Q: What does r2SCAN+U give for orthorhombic TlBiMoO6 in Fmm2?
A: The net magnetic moment μ is 0.0 μB per atom.

Task: estimate the r2SCAN meta-GGA result for cubic ScW2 in Fd-3m.
Answer: net magnetic moment μ 0.0 μB per atom

Q: What does r2SCAN meta-GGA give for Mg2NbGa2B4 in P-3m1?
A: The net magnetic moment μ is 0.0 μB per atom.

Task: estimate the r2SCAN meta-GGA result for tetragonal CsBaRh4Ge4 in P4/mmm.
Answer: net magnetic moment μ 0.0 μB per atom

Q: What does r2SCAN+rVV10 give for cubic Ba3AuN in Pm-3m?
A: The net magnetic moment μ is 0.0 μB per atom.

Task: estimate the optB86b-vdW result for trigonal GaAlPS in P-3m1.
Answer: net magnetic moment μ 0.0 μB per atom

Task: estimate the r2SCAN meta-GGA result for hexagonal Pd6As2P in P-62m.
Answer: net magnetic moment μ 0.0 μB per atom

Task: estimate the r2SCAN+rVV10 result for Ba2Pd in R-3m.
Answer: net magnetic moment μ 0.0 μB per atom

Q: What does r2SCAN meta-GGA give for tetragonal HfPt2 in I4/mmm?
A: The net magnetic moment μ is 0.0 μB per atom.

Q: What does r2SCAN meta-GGA give for orthorhombic tin(IV) oxide in Pnma?
A: The net magnetic moment μ is 0.0 μB per atom.

Q: What does r2SCAN meta-GGA give for tetragonal BaReOsP2 in I-4m2?
A: The net magnetic moment μ is 0.0 μB per atom.

Task: estimate the r2SCAN meta-GGA result for ZrNiSi in F-43m.
Answer: net magnetic moment μ 0.0 μB per atom

Q: What does r2SCAN meta-GGA give for Be4P6N12Te in I-43m?
A: The net magnetic moment μ is 0.0 μB per atom.

Q: What does r2SCAN+rVV10 give for CuCdI3 in P-31m?
A: The net magnetic moment μ is 0.0 μB per atom.

Task: estimate the r2SCAN meta-GGA result for monoclinic phosphoryl nitride in C2/c.
Answer: net magnetic moment μ 0.0 μB per atom

Task: estimate the r2SCAN+rVV10 result for SrPd in Pm-3m.
Answer: net magnetic moment μ 0.0 μB per atom